First-principles data

compound & case & theory & remark & directionally averaged static relative permittivity εr & out-of-plane ε(0) & static relative permittivity along the a axis & static dielectric tensor component εbb & c-axis static dielectric constant \\
\hline
perovskite SrTiO3 & (001) film at 0% biaxial strain, space group P1, pseudocubic axes a ≤ b, single domain at 0 K and fixed strain & LDA & the same calculation in r2SCAN+rVV10 missed its lab check; a very soft mode makes the permittivity uncertain normal to the film; functionals disagree on how polar it is; the cell is polar, so this may be a frozen ferroelectric's response; its symmetry isn't settled; omits the quantum motion that keeps real SrTiO3 non-polar & 1840 & 580 & 2380 & 2570 & 570 \\